{"compound": "tetragonal Sc2Pt2In", "space_group": "P4/mbm, tetragonal", "method": "DFT-r2SCAN", "formation energy [eV/atom]": -1.14}
{"compound": "monoclinic Na3BaLaO4", "space_group": "Cm, monoclinic", "method": "DFT-r2SCAN", "formation energy [eV/atom]": -2.32}